DFT results

## tetragonal Al4 Ni3 Pt1 (100) in I4/mmm, no. 139, 10.3 Å film
DFT (r2SCAN) results
E_vac − EF: 4.86 eV

## Fe2 Ni5 Pt2, thin film exposing the (100) face, about 12 Å thick (on the ordered crystal's own axes), with Mn for the outermost Ni
DFT (LDA) results
E_vac − EF: 5.10 eV

## Cu5Al2Si in I4/mmm, (100) surface, 9.4 Å film
r2SCAN+D4 results
E_vac − EF: 4.57 eV

## Ba3Zn2Ge4, (110) film, about 8 Å thick (on the ordered crystal's own axes), with Mg for the outermost Zn
HSE12s results
E_vac − EF: 2.76 eV

## monoclinic Ag4 Au1 Pd1 (100) in C2/m, no. 12, 8.5 Å film
AM05 results
E_vac − EF: 3.96 eV

## TiFe2Al5 in I4/mmm, (100) surface, 7.8 Å film
hybrid DFT (HSE06) results
E_vac − EF: 4.37 eV

## tetragonal ordered InAs0.5Sb0.5 (101) in P4/nmm, no. 129, 8.5 Å film
TASK results
remark: doubtful
E_vac − EF: 3.87 eV

## tetragonal Al2 Ca1 Pt1 Zn1 (100) in I4mm, no. 107, 8.2 Å film
hybrid DFT (HSE06) results
E_vac − EF: 3.85 eV